DFT results

Within GGA-PBEsol, W5Ge4Si6 [Cm] is found to have a shortest center-to-vertex distance in the Ge coordination polyhedron of 2.608 Å and a maximum first-shell Ge–neighbour separation r_max of 2.761 Å.